With TM, we obtain for the As_Te defect (site 1 of 2) in Hg₃Cd₃S₄Te₂ (P3m1, no. 156) (1 in 6) (remark: doubtful) a net magnetic moment of the simulation cell (spin only) of 0.120 μ_B and a maximum site-projected spin moment of 0.021 μ_B.
Calculations on Ag substituting for Zn in Mg5ZnO6 (P4/mmm) (1 in 4) with DFT (r2SCAN) (remark: doubtful: the moment doesn't fit the electron count, so bands are partly filled on this k-mesh) yield a net magnetic moment of the simulation cell (spin only) of 0.750 μ_B and a maximum site-projected spin moment of 0.288 μ_B.
With r2SCAN+rVV10, we obtain for Sn substituting for Zn (site 4 of 7) in MgZn7O8 (R3m) (1 in 21) a net magnetic moment of the simulation cell (spin only) of 0.000 μ_B and a maximum site-projected spin moment of 0.000 μ_B.
Calculations on a neutral W interstitial in MnWO4 (Cmcm) (36-atom cell) with DFT-PBEsol (remark: not the ground state) yield a net magnetic moment of the simulation cell (spin only) of 28 μ_B and a maximum site-projected spin moment of 4.106 μ_B.